First-principles data

ωB97M-V//r²SCAN+rVV10 with a CCSD(T) cluster correction run on H-covered Si(110), reaction GaCl3(g) + H* → GaCl2* + HCl(g) (exchange with a surface group; the two bonds swap partners) at a surface Si atom, A = 1.25 nm² per surface cell (remark: not checked against measurements) finished: energy of adsorption before reaction, with negative values for bound states = -0.58 eV
r²SCAN+rVV10 run on α-cristobalite SiO2(101) terminated by 4.9 non-geminal single silanol groups per nm², reaction O-MoOCl3* + NH3 → O-MoOCl2(NH2)* + HCl (co-reactant's ligand exchange; following O-H* + MoOCl4 → O-MoOCl3* + HCl; the grafted Mo is bonded to one O of the surface), A = 1.63 nm² per surface cell (remark: not checked against measurements) finished: energy of adsorption before reaction, with negative values for bound states = -1.12 eV, ΔE_rxn from the separated reactants to the separated products = 0.68 eV, energy of the separated products relative to the separated reactants, at the best site found = 0.27 eV
RPBE//r²SCAN+rVV10 run on Si0.5Ge0.5(100)-(2×1), with one H on each dimer atom, etch step (*Ge)(*GeH)(*Si)SiH + H2O(g) → (*Ge)(*GeH)(*Si)Si(OH) + H2(g) (H2O replacing H), at a site where one Si atom starts bonded to H at 1.49, Si at 2.36, Ge at 2.40, Ge at 2.45 Å, 1.22 nm² cell (remark: not checked against measurements; one random arrangement of the alloy) finished: energy of adsorption before the reaction step (negative if bound) = 0.12 eV, ΔE_rxn (separated reactants → separated products) = -0.41 eV, energy of the adsorbed products relative to the separated reactants, before desorption = -0.36 eV, E_des of the gaseous product = -0.05 eV
ωB97M-V//r²SCAN+rVV10 run on hydroxylated monoclinic-phase HfO2 (-111), OH site density 2.3 per nm² terminal plus 2.3 per nm² bridging, reaction O-H* + Hf(MeCp)2Me(OMe) → O-Hf(MeCp)2Me* + MeOH (first ligand exchange), A = 1.31 nm² per surface cell (remark: not checked against measurements) finished: energy of adsorption before reaction, with negative values for bound states = -1.68 eV, ΔE_rxn from the separated reactants to the separated products = -1.16 eV, E(adsorbed products) − E(separated reactants), before desorption = -1.40 eV, product desorption energy = 0.24 eV
RPBE//r²SCAN+rVV10 run on β-Si3N4(0001) substrate with reactive-site densities of 6.0 NH2/nm² and 6.0 NH/nm², reaction N-H* + SiMe3(OMe) → N-SiMe3* + MeOH (first ligand exchange), A = 1.50 nm² per surface cell (remark: not checked against measurements) finished: energy of adsorption before reaction, with negative values for bound states = 0.22 eV, ΔE_rxn from the separated reactants to the separated products = 0.71 eV, E(adsorbed products) − E(separated reactants), before desorption = 1.04 eV, product desorption energy = -0.33 eV
r²SCAN+rVV10 run on 4H-SiC(0001) surface with each topmost Si atom terminated by one H atom, etch step (*C)2SiH2 + H(g) → (*C)SiH3 + *C• (H• breaking the Si-C back bond, from the Si side; once the site has reacted with 1 H2), simulation cell of 0.98 nm² (remark: not checked against measurements; on the hexagonally stacked one of this polytype's two terraces) finished: energy change on adsorption of the intact reactant (negative if bound) = -0.08 eV
rev-vdW-DF2//r²SCAN+rVV10 run on clean Ge(001)-2×1, strained by −1.5% in its plane, reaction AsH3(g) → AsH2* + H* (dissociative adsorption) at the two atoms of one dimer (bare Ge and bare Ge), 2.48 nm² cell (remark: not checked against measurements) finished: energy of adsorption before reaction, with negative values for bound states = -0.62 eV, energy of reaction, from isolated reactants to product = -1.37 eV